Within LDA, tetragonal GaInSc$_4$Y$_2$C$_2$ (I4/mmm) (remark: doubtful: it includes the strain energy of another functional's geometry) is found to have an energy of mixing from YSc2InC and YSc2GaC in the P4/mmm structure of 2.975 meV/atom.